Calculated properties

crystal; symmetry; case; theory; remark; conduction-band effective mass [m_0]; measured
CaPb4S5; Immm; -; DFT (LDA); -; 0.25; -
ordered Sb2S1.5Se1.5; Pmc2_1, orthorhombic; nanosheet, 2 layers; DFT (LDA); -; 0.23; -
Zr2S3Se; C2/m; -; rVV10; -; 0.47; -
yttrium scandium indium nitride Y3ScIn2N6; Pmmm, orthorhombic; -; DFT-PBEsol; -; 0.17; -
tin selenide SnSe; P2_1/m, monoclinic; nanosheet, 1 layer; r2SCAN+rVV10; doubtful: the cells may differ in a second way, such as a distortion that only some of them made, so their differences needn't come from the stated change; 0.12; -
Ga2BP3; Cm, monoclinic; -; mBEEF; -; 0.33; -
Sr2AsCl; R-3m, rhombohedral; -; r2SCAN-L; doubtful; 0.33; -
ordered W0.5Mo0.5S1.5Se0.5; C2/m, monoclinic; -; HSEsol; -; 0.52; -
Tl2SnF2BrCl3; C2, monoclinic; -; DFT (LDA); -; 0.80; -
manganese chromium oxide MnCr2O8; P-3, trigonal; nanosheet, 1 layer; r2SCAN+rVV10; -; 2.44; -
SnPtTe2S2; P-1, triclinic; -; r2SCAN+rVV10; -; 0.52; -
potassium thorium gold telluride K2ThAu2Te4; C2/m, monoclinic; -; DFT-PBEsol; doubtful; 0.60; -
Cs5AuAs2; R-3m; -; DFT-HSE06; -; 0.23; -
PdGeS2Te; C2/m; -; vdW-DF-cx; -; 0.33; -
bismuth indium sulfide BiIn3S6; P2_1/m, monoclinic; -; DFT-PBEsol; -; 0.38; -
francium zinc telluride Fr2Zn2Te3; C2/m, monoclinic; -; DFT-HSE06; -; 0.36; -
KTaO3; Amm2; -; HSEsol; -; 0.39; KTaO3 (perovskite, Pm-3m): electron mass 0.69 m_e
PbSbO2I; Cmcm, orthorhombic; -; MS0; -; 0.36; -
Ga2Te3Se2; C2/m; -; r2SCAN+D4; -; 0.38; -
Na2LiCa6N3Se3; C2/m; -; DFT-PBEsol; doubtful: it relaxed to a cell whose proportions differ from the given one's by over 8%; 0.43; -
cesium rubidium gold phosphide CsRbAuP; Ama2, orthorhombic; -; DFT-r2SCAN; doubtful; 0.47; -
4H-AgI; -; nanosheet, 1 layer; rVV10; -; 0.37; -
Cd5SSe4; Cm; -; DFT-PBEsol; -; 0.06; -
IrAsTe; Pmn2_1, orthorhombic; -; DFT-HSE06; -; 0.40; -